{"formula": "gaseous CoOCl", "case": "name: chlorooxocobalt", "xc": "ωB97X-D3(BJ)", "harmonic wavenumber (mode 1 of 4 in ascending order) [cm-1]": 99, "harmonic wavenumber (mode 2 of 4 in ascending order) [cm-1]": 99, "harmonic wavenumber (mode 3 of 4 in ascending order) [cm-1]": 416, "harmonic wavenumber (mode 4 of 4 in ascending order) [cm-1]": 890}